First-principles data

[PBEsol on HSE06 geometries] wurtzite AlN [P6_3mc], Li_Al-Ti_Al pair, charge 0, spin 1/2, about Cs symmetry, nucleus: Al with 4 N at 1.87 to 1.90 Å, 1.89 Å from the atom with the most spin: ²⁷Al C_Q = 4.12 MHz, Voronoi atomic spin population ρ = 0.002 electrons
[r²SCAN+rVV10] β-Si3N4(0001) with 6.0 NH2 and 6.0 NH per nm², etch step (*N)2(*NH)SiF + HCl(g) → (*N)(*NH)SiClF + *NH (HCl breaking the Si-N back bond (to *N)), 1.50 nm² cell (remark: not checked against measurements): product energy with respect to the separated reactants = 1.22 eV, reaction energy relative to the separated reactants, at the most favorable site found = 0.50 eV